Calculated properties

Im-3m Ta(110) on I4/mmm Ca2ZnN2(001), fit 3 | r2SCAN+rVV10 with HSE06 band edges (remark: this method failed a lab check: a barrier's change between two metals on one substrate) | n-type Schottky barrier height: 0.735 eV | p-type Schottky barrier height: 0.863 eV
ZrAl3(101) on top of Zn2V2O7(110) | r2SCAN+rVV10 with HSE06 band edges (remark: this method failed a lab check: a barrier's change between two metals on one substrate) | n-type Schottky barrier height: 0.323 eV | p-type Schottky barrier height: 3.13 eV
WC(10-10) on top of AlInAs2(112) [zincblende (110)] | r2SCAN+rVV10 with HSE06 band edges (remark: this method failed a lab check: a barrier's change between two metals on one substrate) | n-type Schottky barrier height: 0.401 eV | p-type Schottky barrier height: 0.997 eV
Cu(111) on top of ThS2(001) | r2SCAN+rVV10 with HSE06 band edges (remark: this method failed a lab check: a barrier's change between two metals on one substrate) | n-type Schottky barrier height: 0.140 eV | p-type Schottky barrier height: 1.51 eV
cubic La(110) on top of LaYO3(100) | r2SCAN+rVV10 with HSE06 band edges (remark: this method failed a lab check: a barrier's change between two metals on one substrate) | n-type Schottky barrier height: 1.76 eV | p-type Schottky barrier height: 4.60 eV
Zr(0001) on top of Li2Se(111) | r2SCAN+rVV10 with HSE06 band edges (remark: this method failed a lab check: a barrier's change between two metals on one substrate) | n-type Schottky barrier height: 0.643 eV | p-type Schottky barrier height: 3.03 eV
4H-SiC–a-Si0.7Hf0.3O2 interface | r2SCAN with hybrid band edges (remark: a learned potential made the glass; this method failed a lab check: barrier for electrons) | CBM of Si0.7Hf0.3O2 relative to 4H-SiC: 2.14 eV
Pd(110) on top of LaOS(201), coincidence cell 4 | r2SCAN+rVV10 with HSE06 band edges (remark: this method failed a lab check: a barrier's change between two metals on one substrate) | n-type Schottky barrier height: 1.76 eV | p-type Schottky barrier height: 0.756 eV
Fe on top of Ge(110) | r2SCAN with HSE06 band edges | n-type Schottky barrier height: 0.524 eV | p-type Schottky barrier height: 0.129 eV; vs measured: Fe on Ge: Schottky barrier for electrons = 0.42 eV (300 K, n-type; average where reported values spread)
CoSi2(110) on top of RuTe2(110) | r2SCAN+rVV10 with HSE06 band edges (remark: this method failed a lab check: a barrier's change between two metals on one substrate) | n-type Schottky barrier height: -0.356 eV | p-type Schottky barrier height: 1.06 eV
Au(110) on top of Rb2O(111) | r2SCAN+rVV10 with HSE06 band edges (remark: this method failed a lab check: a barrier's change between two metals on one substrate) | n-type Schottky barrier height: 2.03 eV | p-type Schottky barrier height: 0.719 eV
Ag(001) on BiOCl(001) (matlockite structure) | r2SCAN+rVV10 with HSE06 band edges | n-type Schottky barrier height: -0.115 eV